First-principles data

According to MACE-MPA-0 (machine-learned potential), a neutral Hf interstitial in Mg3HfZr12 in P4/mmm (32-atom cell, from the pure elements) has a ΔEf of 3.94 eV. According to vdW-DF-cx, neutral v(Mg) in MgCdZn2O4 in Pmm2, No. 25 (32-atom supercell, referenced to the pure elements) (remark: doubtful: it includes the strain energy of another functional's geometry) has a ΔEf of 8.54 eV. At the DFT-HSE06 level, Si substituting for Ge in CaRh6Ge3Sb in P-6m2 (1 in 9) shows an electronic density of states near the Fermi level (within about 0.4 eV) of 0.260 states/eV per atom. At the DFT-r2SCAN level, Hf4InC2As(11-20) in P-6m2, No. 187 (6.7-Å-thick slab) shows an electronic density of states near the Fermi level (within about 0.2 eV) of 0.534 states/eV per atom. At the HISS level, Zr2ZnAl(100) in I4/mmm, No. 139 (4.3-Å-thick slab) (remark: doubtful: it includes the strain energy of another functional's geometry) shows an E_surf of 1.78 J m-2. At the DFT-PBEsol level, Ag3Cd2BiO6 in C2/m, No. 12 (remark: without LO-TO splitting) shows a highest phonon wavenumber at q = 0 (without LO–TO splitting) of 556 1/cm. According to vdW-DF3-opt1, Zr2CoNi in P21/m has an electronic density of states near the Fermi level (within about 0.2 eV) of 0.844 states/eV per atom. According to DFT-HSE06, WRhNi6 in I4/mmm, No. 139 has a theoretical band gap of 0.00 eV.